DFT (r2SCAN) run on ditantalum silicide (space group No. 140), free-standing [110] nanowire (d = 0.48 nm), one 10-atom Ta6Si4 unit per period, alternative magnetic configuration with atomic moments totaling 1.13 μB, the largest 0.6 μB (remark: magnetic here, unlike the bulk, perhaps spuriously) finished: relative energy per 10-atom cell (above its spin state with moments of up to 0.25 μB that sum to 0.19 μB) = -0.014 eV